First-principles data

Q: What does DFT-r2SCAN give for In₃Ga₄P₃Sb₄ (R3m) (uniaxial [0001] strain of +2.25%)?
A: The energy difference ΔE with respect to the unstrained lattice is 4.698 meV/atom and the uniaxial stress (+ tensile, − compressive) is 2.443 GPa.

Q: What does PET-OMat-S (machine-learned potential) give for NpAlGa (P6/mmm) (+3.6% (0001) biaxial strain)?
A: The energy difference ΔE with respect to the unstrained lattice is 21.79 meV/atom and the mean in-plane stress σ∥ (positive = tensile) is 4.800 GPa.

Task: estimate the DFT-PBEsol result for Ba3Mg2Cu2As4 (P-3m1) (+2% uniaxial strain along [11-20]).
Answer: energy difference ΔE with respect to the unstrained lattice 2.709 meV/atom and uniaxial stress (+ tensile, − compressive) 1.733 GPa

Task: estimate the DFT-PBEsol result for Cs2UO4 (I4/mmm) (+2.25% biaxial strain in the (001) plane).
Answer: energy difference ΔE with respect to the unstrained lattice 9.003 meV/atom and mean in-plane stress σ∥ (positive = tensile) 3.047 GPa

Q: What does DFT-PBEsol give for B-Ta₂O₅ (C2/c) (-4.5% strain along [100], no Poisson relaxation)?
A: The energy difference ΔE with respect to the unstrained lattice is 24.96 meV/atom and the uniaxial stress (+ tensile, − compressive) is -14.60 GPa.

Q: What does DFT-PBEsol give for RuZr₅N₅ (C2/m) (+3% strain along [100], no Poisson relaxation) (remark: doubtful)?
A: The energy difference ΔE with respect to the unstrained lattice is 11.41 meV/atom.

Task: estimate the DFT-r2SCAN result for Ti₄CoCu₈Al₃ (P4/mmm) ((001)-plane biaxial strain: +1.6%, cell clamped out of plane) (remark: doubtful).
Answer: energy difference ΔE with respect to the unstrained lattice 6.176 meV/atom and mean in-plane stress σ∥ (positive = tensile) 4.432 GPa

Q: What does PET-OMat-S (machine-learned potential) give for monoclinic NbTe2 (C2/m) (-1.5% biaxial strain in the (100) plane, other dimensions held)?
A: The energy difference ΔE with respect to the unstrained lattice is 3.592 meV/atom and the mean in-plane stress σ∥ (positive = tensile) is -1.499 GPa.

Q: What does PET-OMat-S (machine-learned potential) give for RuCoNiCu₂Al₅ (Amm2) (-3.6% strain along [001], no Poisson relaxation)?
A: The energy difference ΔE with respect to the unstrained lattice is 15.08 meV/atom and the uniaxial stress (+ tensile, − compressive) is -10.96 GPa.

Task: estimate the DFT-r2SCAN result for La₄Y₃AlO₁₂ (P1̄) ((100)-plane biaxial strain: +2.4%, cell clamped out of plane).
Answer: energy difference ΔE with respect to the unstrained lattice 15.21 meV/atom and mean in-plane stress σ∥ (positive = tensile) 7.122 GPa

Task: estimate the DFT-r2SCAN result for BiO₂ (C2/c) ((100)-plane biaxial strain: +3%, cell clamped out of plane) (remark: doubtful: two programs disagree under PBEsol).
Answer: energy difference ΔE with respect to the unstrained lattice 15.64 meV/atom

Q: What does DFT-r2SCAN give for Cd₃MgS₂Te₂ (Pmm2) (+1.6% (100) biaxial strain)?
A: The energy difference ΔE with respect to the unstrained lattice is 3.215 meV/atom and the mean in-plane stress σ∥ (positive = tensile) is 1.200 GPa.